DFT results

Al₆Ni₃PtCo₂ [P2/m], (100) surface plane, film thickness 12.2 Å by PET-OMat-S (machine-learned potential) → γ_surf 1.67 J/m²
ScTiN [Pnma], (100) surface, 8.0 Å film by r²SCAN (remark: doubtful: the cells may differ in a second way, such as a distortion that only some of them made, so their differences needn't come from the stated change) → γ_surf 1.84 J/m²